When a C atom (in C2H6N; bonded to 3 H and N; one of 2 alike) of the adsorbed product of the step SiH(NMe2)3 → SiH(NMe2)2* + NMe2* on clean m-HfO2(-111) (areal coverage of 0.76 per square nanometer) is calculated with HSE06 ΔSCF on r²SCAN+rVV10 geometries (remark: not checked against measurements; the product may have lower forms), the C 1s CLS (ref.: C bonded to 3 H and N in SiH(NMe2)3 gas) is -1.10 eV.
We ran r²SCAN ΔSCF on r²SCAN+rVV10 geometries on a C atom (in a molecule with no bond to the surface; bonded to H, 2 C and Pt; one of 4 alike) of intact adsorbed Pt(MeCp)Me3 on hydroxylated α-Al2O3(0001) (15.3 bridging OH/nm²) (areal coverage of 0.73 per square nanometer) (remark: not checked against measurements) and found that its core-level C 1s binding-energy shift (relative to C bonded to H, 2 C and Pt in gaseous Pt(MeCp)Me3, a mean over 4 such atoms) is -0.82 eV, its initial-state part of the C 1s shift (relative to C bonded to H, 2 C and Pt in gaseous Pt(MeCp)Me3, a mean over 4 such atoms) is -0.13 eV and its final-state (screening) part of the C 1s shift (relative to C bonded to H, 2 C and Pt in gaseous Pt(MeCp)Me3, a mean over 4 such atoms) is -0.69 eV.
We ran HSE06 ΔSCF on r²SCAN+rVV10 geometries on a C atom (bonded to 3 H and Al; one of 2 alike) of intact adsorbed AlMe2(OiPr) on (0001) surface of β-Si3N4 with OH and NH coverages of 6.0 and 6.0 nm⁻² (areal coverage of 0.67 per square nanometer) (remark: not checked against measurements; the surface is metastable, as it has a lower form) and found that its C 1s binding energy shift relative to C bonded to 3 H and Al in gas-phase AlMe2(OiPr) is -1.15 eV.
When a C atom (in C2H5Zn; bonded to 2 H, C and Zn) of the adsorbed product of the step Si-H* + ZnEt2 → Si-ZnEt* + C2H6 on dimerized (100) surface of Si0.5Ge0.5 with (2×1) periodicity and one hydrogen atom adsorbed on each dimer atom (areal coverage of 0.82 per square nanometer) is calculated with PBEsol ΔSCF on r²SCAN+rVV10 geometries (remark: not checked against measurements; one random arrangement of the alloy; the product may have lower forms), the C 1s chemical shift relative to C bonded to 2 H, C and Zn in gas-phase Zn(C2H5)2 is -1.11 eV.